Computed values

## Nb₂NiSi₂ [#127]
DFT (PBEsol) results
minimum optical phonon frequency ω_min at the Γ point (imaginary modes negative): 115.9 cm^-1
ρph(300 K) in the ab plane: 41.38 μΩ-cm
phonon-induced electrical resistivity in the c direction at 300 K: 46.73 μΩ-cm
λep: 0.432
electronic mean free path at T = 300 K: 4.172 nm

## Na₂BiInSe₄ [#10]
DFT (r2SCAN) results
minimum optical phonon frequency ω_min at the Γ point (imaginary modes negative): 51.73 cm^-1